First-principles data

At the ωB97M-V/SMD//B3LYP-D4 level, the aqueous cleavage of the Si-Si bond of Si(SiH3)(OH)2-SiH3 (a cluster model of silicon) by OH⁻ (no further explicit waters, etchant at 1 mol/L, associative path) (remark: this method missed its lab check; with so few waters the barrier may be far off) shows a gas-phase electronic contribution to ΔG‡ at 25 °C of 15.2 kJ mol⁻¹, a continuum solvation contribution to ΔG‡ at 25 °C of 30.2 kJ mol⁻¹, a zero-point correction to the Gibbs free energy barrier at 25 °C of 0.7 kJ mol⁻¹, a thermal correction to ΔH‡ at 25 °C (ZPE not included) of -4.1 kJ mol⁻¹ and an entropy term (-TΔS) of the free energy barrier at 25 °C of 10.3 kJ mol⁻¹.
According to r²SCAN ΔSCF on r²SCAN+rVV10 geometries, an N atom (in C7H12NOZr; bonded to 2 C and Zr, and to Hf of the surface) of the adsorbed product of the step O-Zr(C5H5)(NMe2)2* + H2O → O-Zr(C5H5)(NMe2)(OH)* + HNMe2 (earlier: ZrCp(NMe2)3 binds at O-H and loses NMe2 as HNMe2) on surface-hydroxylated m-HfO2(-111) (2.3 OH_t and 2.3 OH_br per nm²) (adsorbed at a surface density of 0.76 × 10¹⁴ per cm²) (remark: not checked against measurements; the product may have lower forms) has a shift in N 1s binding energy from N bonded to 2 C and Zr in gas-phase ZrCp(NMe2)3 (mean over 3 atoms) of 0.29 eV, an initial-state part of the N 1s shift (relative to N bonded to 2 C and Zr in gaseous ZrCp(NMe2)3, a mean over 3 such atoms) of 1.27 eV and a final-state (screening) part of the N 1s shift (relative to N bonded to 2 C and Zr in gaseous ZrCp(NMe2)3, a mean over 3 such atoms) of -0.98 eV.
At the r2SCAN level, migration of the Ni interstitial in cubic calcium fluoride (path: the lowest for long-range travel, charge +2) (remark: a rival form or path lies close; the supercell may bias an open shell's anisotropy; not checked against measurements) shows a diffusion barrier at -1.5% volume change under isotropic (hydrostatic) strain of 2.333 eV, a diffusion barrier at +1.5% volume change under isotropic (hydrostatic) strain of 2.124 eV, a minimum hopping barrier among orientations at ε_biaxial = -2% in the (001) plane of 2.321 eV, a minimum hopping barrier among orientations at ε_biaxial = +2% in the (001) plane of 1.959 eV, a diffusion barrier for the most favourable orientation under uniaxial [110] loading, strain -1% of 2.212 eV and a diffusion barrier for the most favourable orientation under uniaxial [110] loading, strain +1% of 2.148 eV.
At the RPBE//rev-vdW-DF2 level, the reaction Si3H8* → SiH3SiH2* + SiH3* on Si-terminated Mo3Si(110) precovered with 14.8 F per nm² (1.35 nm² cell) (remark: not checked against measurements; the surface itself rearranges; the layer rearranges into a lower form than its reference; it may split as it lands; the layer rearranges into a higher form than its reference, and a lower one may exist; the layer has a lower arrangement that the search missed; may include a further rebuilding of the surface) shows a reaction energy E_rxn, non-interacting separate adsorbates of 1.22 eV.
According to PBEsol, a single molybdenum adatom on the (111) surface of platinum with quarter-monolayer chlorine coverage (remark: the same calculation in r2SCAN+rVV10 missed its lab check on metal adatoms; it has partly or wholly broken a bond of the surface; the clean slab's structure differs between functionals; the added element's arrangement is assumed) has an adatom binding energy relative to the free atom (negative = bound) of -8.179 eV.
At the HSE06 level, a Fe interstitial defect neighboring a substitutional Au dopant (Fe(i)–Au(Si)) in silicon (charge -1, spin 2, about Cs symmetry, nucleus: Si with 3 Si at 2.33 to 2.34 Å, 1 Au at 2.41 Å and 1 Fe at 2.88 Å, 2.88 Å from the atom with the most spin) (remark: the ground state is unsure; the isotropic part lacks core polarization) shows an A_iso(²⁹Si) of -11.4 MHz and an anisotropic ²⁹Si hyperfine constant b (A∥ = a + 2b) of -0.68 MHz.
According to PBEsol ΔSCF on r²SCAN+rVV10 geometries, a surface Cu atom (bonded to O, and to Cl of the adsorbate; 0.6 Å below the adsorbate-free surface's top heavy atom) beside intact adsorbed SiMe3Cl on clean (111)-oriented Cu2O surface (adsorbed at a surface density of 0.81 × 10¹⁴ per cm²) (remark: its lab check passed, but had no case like this; another termination may be more stable; the surface is metastable, as it has a lower form; includes a rearrangement of the slab; at best metastable, as a reacted form is lower; less sure for a transition metal in a compound) has a Cu 2p3/2 binding energy shift relative to the substrate peak of 0.34 eV.
At the r2SCAN level, decohesion between adjacent (001) planes in titanium monosilicide (Pnma) (FeB-type, b < c < a, cut at an interlayer spacing of 1.28 Å, symmetric Ti termination) (remark: not checked against measurements) shows a relaxed work of separation W_sep in the 1×1 surface cell (both surfaces combined) of 4.02 J/m2, a sum of the unrelaxed surface energies of the two cleavage faces (γ1 + γ2) of 4.40 J/m2, a σ_max of the rigid traction–separation curve of 33.1 GPa, an opening displacement at peak traction of 0.54 Å and an unrelaxed work of separation per bond broken of 0.81 eV.
At the HSE06 (partly with r²SCAN force constants) + T-matrix and Boltzmann transport level, Cu incorporated on the Si sublattice (CuSi) in 4H-silicon carbide (polytype 4H, h site of the Si sublattice, defect charge -2, spin moment 1 μB, 1×10²⁰ defects per cm³, excluding scattering by free carriers) (remark: the same calculation in r2SCAN missed its lab check on dopants that give free carriers; the defect's scattering is probably a little low; leaves out scattering by the defect's spin or reorientation; rough, as its electronic state depends on the k-points) shows an average inverse relaxation time for phonon-defect scattering at 2 THz (force-constant change ΔK only) of 0.89 ns⁻¹, an average inverse relaxation time for phonon-defect scattering at 3 THz (force-constant change ΔK only) of 5.2 ns⁻¹, an average inverse relaxation time for phonon-defect scattering at 4 THz (force-constant change ΔK only) of 21 ns⁻¹, an average inverse relaxation time for phonon-defect scattering at 6 THz (force-constant change ΔK only) of 160 ns⁻¹, an average inverse relaxation time for phonon-defect scattering at 8 THz (force-constant change ΔK only) of 180 ns⁻¹ and an average inverse relaxation time for phonon-defect scattering at 12 THz (force-constant change ΔK only) of 110 ns⁻¹.
According to B3LYP-D4/C-PCM, hydrolytic Si–N scission by the acid H3O⁺(aq) in a Si(OH)3-NHSiH3 cluster representing silicon nitride (microsolvated by 4 extra waters, 1 mol/L etchant, associative route) (remark: this method missed its lab check; ωB97M-V's Si-N barriers are far below those from measured etch rates) has a rise in G at 25 °C evaluated between the same two points as the ωB97M-V barrier of 41.8 kJ mol⁻¹.
At the r²SCAN with HSE06 band edges level, Sb incorporated on the Al sublattice (SbAl) in Ga3AlP4 (P-43m) (ordered alloy, under the most favorable growth conditions for the defect, Δμ_Sb = 0 eV and Δμ_Al = -1.49 eV relative to the elemental phases) (remark: not checked against measurements) shows a defect formation energy of the +2 charge state for EF at the valence band edge of -0.28 eV, a defect formation energy of the +1 charge state for EF at the valence band edge of 0.83 eV, a defect formation energy of the 0 charge state for EF at the valence band edge of 2.38 eV, a defect formation energy of the -1 charge state for EF at the valence band edge of 4.70 eV, a defect formation energy of the -2 charge state for EF at the valence band edge of 7.29 eV and a formation energy ΔEf with the Fermi level at the center of the bandgap of 1.97 eV.
According to PBEsol, Se incorporated on the S sublattice neighboring O incorporated on the S sublattice (SeS–OS) in molybdenite (molybdenum(IV) sulfide) (P63/mmc) (2H polytype, experimental lattice, charge 0, C1 symmetry) has a ⟨d(O–Mo)⟩ over 3 Mo neighbors of the defect O of 2.058 Å.
According to LAK on r²SCAN geometries, an O atom (bonded to 1 In and 2 Ga at 1.85 to 2.08 Å) in amorphous indium gallium oxide with an atomic In:Ga ratio of 1:5 (defect-free, melt-quenched sample 6) (remark: such values missed their lab check; a learned potential made the glass) has an oxygen-17 quadrupolar coupling C_Q of 5.05 MHz.
At the PBE0-D3(BJ)/SMD//B3LYP-D4 with 12 explicit outer waters level, the reaction of [TiO(H2O)5]²⁺ with C6H5NO2 in water to give [TiO(C6H5NO2)(H2O)4]²⁺ and H2O (ligand, in any protonation state: picolinate) (remark: not checked against measurements, and ωB97M-V/SMD's mean absolute error on binding constants is 2.5 log units) shows a base-10 logarithm of the equilibrium constant at 25 °C of 1.5.
According to HISS, a Ga dangling bond (backed by three As) with added OH near the interface of Al2O3 on In0.5Ga0.5As(110) (In0.5Ga0.5As side, 1.1 Å from interface 1, i.e. the upper (110) face of In0.5Ga0.5As meeting Al2O3) (remark: one site in one model; the site was built around H, so may be tight; a lower structure may be missing; the passivant also bonds to other atoms; not checked against measurements) has a passivation reaction energy (negative = exothermic) with O2 and H2 molecules as reservoirs, EF at mid-gap of In0.5Ga0.5As of -3.72 eV and a passivation energy ΔE_pass with H2O as precursor and 1/2 H2 as by-product (negative = exothermic), EF at midgap of In0.5Ga0.5As of -0.96 eV.
At the r²SCAN on r²SCAN+rVV10 geometries level, intact adsorbed HF on hydroxylated m-ZrO2(-111) slab with 4.5 bridge-bonded OH per nm² of surface (adsorbed at a surface density of 0.75 × 10¹⁴ per cm²) (remark: at best metastable, as a reacted form is lower) shows an adsorption-induced vacuum level shift ΔE_vac (relative to the surface without adsorbate) of -0.04 eV.
According to r²SCAN on r²SCAN+rVV10 geometries, a surface N atom (bonded to 3 Si; 2.0 Å below the adsorbate-free surface's top heavy atom; N-Si 1.74 to 1.76 Å) beside intact adsorbed Hf(NMe2)4 on clean β-Si3N4(10-10) surface (adsorbed at a surface density of 0.76 × 10¹⁴ per cm²) (remark: at best metastable, as a reacted form is lower; a bond of the surface opens) has a net Bader charge of the nitrogen atom in the ground state of -2.31 e and a net Bader charge of the core-ionized nitrogen atom, core-hole charge included of -1.74 e.
According to TASK on r²SCAN geometries, InSb (F-43m) with Se on 6.25% of the Sb sites (9.0×10²⁰ cm⁻³) (periodic array of neutral dopants, at the undoped r2SCAN+rVV10 lattice, no spin-orbit coupling) (remark: the same calculation in HSE06 missed its lab check) has a calculated bandgap shift upon doping, measured between the host-like band edges of -0.153 eV.
According to r²SCAN ΔSCF on r²SCAN+rVV10 geometries, a surface Pd atom (bonded to H and 9 Pd; 0.1 Å above the adsorbate-free surface's top heavy atom; one of 2 alike) beside reacted SiH2I2 (split into SiH (on Pd), H (on Pd) and 2 × I (on Pd)) on clean (111) surface of palladium (adsorbed at a surface density of 0.95 × 10¹⁴ per cm²) (remark: its lab check passed, but had no case like this; other products may be lower) has a Pd 3d5/2 core-level binding energy (CLBE, Fermi-level reference, aligned to one measured peak) of 335.05 eV, a Pd 3d5/2 binding energy shift relative to the substrate peak of -0.03 eV, an initial-state Pd 3d5/2 chemical shift referenced to the substrate signal of -0.33 eV and a Pd 3d5/2 XPS shift due to final-state effects, measured from the substrate's own peak of 0.30 eV.
At the LAK on r²SCAN geometries level, a Zn atom (bonded to 4 O; 2.94 Å from the defect) at interstitial H (charge +1; as a hydroxyl; nearest metals Ga at 2.4 Å, Ga at 2.5 Å, Ga at 2.6 Å, Zn at 2.9 Å and Zn at 3.1 Å) in amorphous gallium zinc oxide with an atomic Ga:Zn ratio of 1:1 (remark: such values missed their lab check; a learned potential made the glass; includes a lasting rearrangement of the glass) shows a QCC C_Q for Zn-67 of 13.6 MHz.
According to r2SCAN, H_O (one H on an O site) in amorphous In-Sn-Zn oxide with In:Sn:Zn = 1:1:1 (q = +1, d(H–Sn) = 1.91 Å, 1.99 Å, d_min(H···O) = 2.60 Å) (remark: a learned potential made the glass; this method's wavenumbers just missed their lab check) has a highest harmonic wavenumber of H of 1407 cm^-1 and a Bader charge on H of -0.47 e.
At the r2SCAN level, an ordered alloy with In on 1 of 16 W sites in W (Im-3m) (neutral W15In cell of symmetry Pm-3m, in tension along [100], other stresses relaxed) shows an ε_trans along [010] at ε_axial = +15% of -4.8 %, an ε_trans along [010] at ε_axial = +17.5% of -5.7 %, an ε_trans along [010] at ε_axial = +18.1% of -5.9 %, an ε_trans along [010] at ε_axial = +18.8% of -6.2 %, an ε_trans along [010] at ε_axial = +19.4% of -6.5 % and an ε_trans along [010] at ε_axial = +20% of -6.8 %.
According to r²SCAN+rVV10, one NH3 molecule in amorphous GeS2 (at one cell's bottleneck, centred 2.67 Å from the nearest atom of the undisturbed glass, closest contact H to S 2.60 Å) (remark: not checked against measurements; a learned potential made the glass; one of the path's saddles is unconfirmed, so the barrier may be too low; a lower path may be missing) has a percolation barrier for permeation through the glass, measured from the free gas of -0.03 eV, a percolation barrier for diffusion through the glass, measured from the deepest site of 1.26 eV and a ZPE-corrected minus uncorrected permeation barrier of 0.05 eV.
At the rev-vdW-DF2 level, interstitial F in the subsurface of Si/Ti-terminated Ti5Si3(0001) (2.1 F atoms/nm², lowest-energy site 2.15–4.3 Å below the surface) shows a largest host-lattice atomic displacement u_max of 0.05 Å and a host-lattice distortion energy E_dist of 0.09 eV.
At the r2SCAN level, MgZnO2 (Pmc21) with Cl on 1.56% of the O sites (6.6×10²⁰ cm⁻³) (ordered alloy, periodic array of neutral dopants, site beside 2 Mg and 2 Zn, at the undoped r2SCAN lattice, site symmetry m, no spin-orbit coupling) (remark: not checked against measurements; another form is close in energy, and other methods may prefer it) shows a number of conduction electrons per impurity atom of 1.
At the r²SCAN+rVV10 level, anatase TiO2(001) fluorinated with 4.7 terminal F nm⁻², plus 6.2 HF nm⁻² adsorbed (simulation cell with a 1.28 nm² cross-section parallel to the surface) (remark: a rebuilt layer, which a real surface needn't reach) shows a mean Bader charge of lifted surface O bonded to 2 H from the added atoms, before modification of -1.08 e and a Bader charge after modification (mean), lifted surface O bonded to 2 added H of -1.20 e.
At the ωB97M-V/SMD//B3LYP-D4 level, the third transition state in the aqueous cleavage of the Zn-O bond of Zn(OH)(H2O)2-OSn(OH)3 (a cluster model of an oxide of In, Ga, Zn or Sn, such as IGZO or ITO) by HF with H3O⁺ (3 further explicit waters, etchant at 1 mol/L, its parts already together, a path on which the metal first binds the new group; at this point: Zn-O breaks) shows an IAO-derived charge of the zinc center of 1.58 e and a leaving-oxygen IAO charge of -0.73 e.
At the rev-vdW-DF2 level, the band of the symmetric C-H stretch of CH3 bonded to Si (2 modes per cell) at the reacting site after the step SiMe3* → SiMe2* + Me* (earlier: SiMe3(NMe2) dissociates at its bond to NMe2) on clean (111) surface of aluminum (cell covering 1.1 square nanometres) (remark: the product may have lower forms) shows a ⟨d⟩ of the stretching bonds of 1.105 Å.
According to r²SCAN molecular dynamics, one impact of a neutral 25 eV Ar atom on α-cristobalite SiO2(101) with 4.9 OCH3 per nm² (incident along the normal, aimed at a point 0.1 Å from the highest Si atom, on a line that passes 1.24 Å from H 1.9 Å above the top and 1.33 Å from C 0.8 Å above the top, slab at 0 K) (remark: one trajectory, not a mean) has a max. Ar depth relative to the highest host atom (positive below, negative above) of 0.76 Å, a shortest distance reached between the projectile and any carbon atom of 2.06 Å, a shortest distance reached between the projectile and any hydrogen atom of 1.80 Å, a shortest distance reached between the projectile and any oxygen atom of 1.75 Å and a shortest distance reached between the projectile and any silicon atom of 2.37 Å.
According to r²SCAN+rVV10, the etch step (*C)3CH + I(g) → (*C)3C• + HI(g) (I• taking H) on diamond(111) surface, 1 ML H (one per top C atom) (simulation cell with a 0.88 nm² cross-section parallel to the surface) (remark: this method missed its lab check on barriers; no saddle was found; semilocal DFT tends to lower or remove radicals' barriers; the gas has taken charge in one state, which semilocal DFT tends to put too low) has a forward activation barrier starting from the adsorbed reactant of 1.75 eV.
At the r²SCAN+rVV10 level, a surface Ni atom (bonded to 4 Si, and to S of the adsorbate; 0.3 Å above the adsorbate-free surface's top heavy atom) beside intact adsorbed BuSH on bare (010) surface of NiSi (space group Pnma, b < a and b < c) (adsorbed at a surface density of 0.89 × 10¹⁴ per cm²) (remark: the thin slab distorts; the surface is metastable, as it has a lower form; at best metastable, as a reacted form is lower) shows a minimum Ni–Si bond length of 2.25 Å, a max. Ni-Si bond distance of 2.36 Å and a bond length between surface Ni and adsorbate S of 2.25 Å.
At the HSE06 level, Ti incorporated on the Al sublattice neighboring Li incorporated on the Al sublattice (TiAl–LiAl) in aluminum nitride (charge +1, spin 1, about C1 symmetry, nucleus: N with 3 Al at 1.89 to 1.92 Å and 1 Li at 2.16 Å, with the most spin) (remark: the ground state is unsure) shows a principal component of A(¹⁴N) with the smallest absolute value of -7.47 MHz, a ¹⁴N HFC principal value Aii (second largest in magnitude) of -7.85 MHz, a ¹⁴N HFC tensor principal value of greatest magnitude of 44.9 MHz and a core polarisation term of the ¹⁴N isotropic HFCC of -17.3 MHz.